Simulation summary

[r2SCAN meta-GGA] Ni2In3 (space group P-3m1, #164), uniaxially strained by +0.8% along [11-20]: lowest optical phonon at the zone centre (negative if imaginary) = 111.2 cm⁻¹
[r2SCAN meta-GGA] LiNbO3-type ZnTiO3 (space group R3c, #161), biaxial ε_∥ = -3%, (0001) plane (remark: without LO-TO splitting): highest zone-center phonon = 817 cm-1
[PET-MAD-S 1.6 (machine-learned potential)] HfTa2Nb3C6 (space group P4/mmm, #123): bulk modulus = 247 GPa
[DFT (PBEsol)] Cu3Ni2 (space group C2/m): volume = 10.9 Å³/atom
[DFT (PBEsol)] CaPbHfZrO6 (space group Cm, #8): formation energy = -2.96 eV/atom
[r2SCAN+rVV10] Zn5NiO6 (space group C2/m, #12), strained +3% in shear between [100] and [010]: largest spin moment on one atom = 1.657 μB, energy relative to the unstrained cell = 2.210 meV/atom, shear stress = 2.479 GPa
[DFT (PBEsol)] InAl4P4As (space group R3m, #160): electron effective mass = 0.33 m_e
[DFT (PBEsol)] V3Cu (space group Cmmm, #65), cell parameters taken from V3Pd: density of states within about 0.2 eV of the Fermi level = 1.113 states/eV per atom, mean Fermi velocity = 2.634 10⁵ m/s, Drude plasma energy (mean over directions) = 4.867 eV, resistivity times mean free path, ρλ (mean over directions) = 7.332 10⁻¹⁶ Ω m²
[PET-OMat-S (machine-learned potential)] BaSrZnGa (space group R3m, #160): lowest optical phonon at the zone centre (negative if imaginary) = 48.91 cm⁻¹
[HSE06 hybrid DFT] In5GaAs6 (space group P31m, #157): computed band gap = 0.48 eV
[HSE06 hybrid DFT] Rb2CdF2Cl2 (space group I4/mmm, #139), pressure: 1.5 GPa: computed smallest direct gap = 5.657 eV
[HISS] ZrNiCu4 (space group F-43m, #216), cell parameters taken from ZrAuCu4: computed band gap = 0.00 eV
[PET-OMAD-S (machine-learned potential)] CaAl2Se4 (space group I422, #97): shear modulus (Hill average) = 21.44 GPa, Young's modulus (Hill average) = 53.77 GPa, elastic constant C11 = 49.03 GPa, elastic constant C12 = 27.88 GPa, elastic constant C13 = 18.64 GPa, elastic constant C33 = 112.5 GPa
[DFT-LDA] BaSrScSbO6 (space group F-43m, #216): static dielectric constant = 32.9
[HISS] Cd2AsBr (space group I-42d, #122): bulk modulus = 34 GPa
[DFT (PBEsol)] RuCuIr2 (space group Fm-3m, #225): density of states within about 0.2 eV of the Fermi level = 1.435 states/eV per atom, mean Fermi velocity = 2.098 10⁵ m/s, spin polarisation near the Fermi level = -3.68 %, largest spin moment on one atom = 0.926 μB